{"formula": "Y2CuGe2O8", "sg": "Cm", "xc": "HSE", "computed smallest valence-to-conduction band separation at the same k-point [eV]": 4.03}
{"formula": "AgPb2Cl5", "sg": "C2/c", "xc": "HSE", "computed smallest valence-to-conduction band separation at the same k-point [eV]": 3.51, "computed E_gap with SO coupling [eV]": 2.89, "computed minimum vertical band gap in the presence of SOC [eV]": 2.92}
{"formula": "CaFeF4", "sg": "I4/mcm", "xc": "HSE", "computed smallest valence-to-conduction band separation at the same k-point [eV]": 4.09}
{"formula": "K3Sr2RhO6", "sg": "C2/m", "xc": "HSE", "computed smallest valence-to-conduction band separation at the same k-point [eV]": 1.71}